With PET-MAD-S 1.6 (machine-learned potential), we obtain for Ti4MoC2N3 in R3m a volume of 9.9 Å³/atom.
Calculations on AuMn in Pm-3m, cubic (in the MnZn lattice) with SCAN yield a magnetic moment of 0.00 μB/atom.